| crystal | system | method | remark | stable charge state at the VBM of amorphous ZrO2 [e] | stable charge state with the Fermi level at the conduction band minimum of a-ZrO2 [e] |
|---|---|---|---|---|---|
| V_O complex with 2 N replacing 2 neighboring O, near the a-ZrO2/a-Al2O3 interface | 0.1 Å from interface 1 on the amorphous Al2O3 side | r²SCAN | one site in one model; shallow levels aren't counted; involves a charge at which two N have bonded as N2 or its anion; a nearby site is lower; a lower state of another sort isn't counted; the defect moves or rebonds away from this site; includes a wider rearrangement of the stack | 6 | -2 |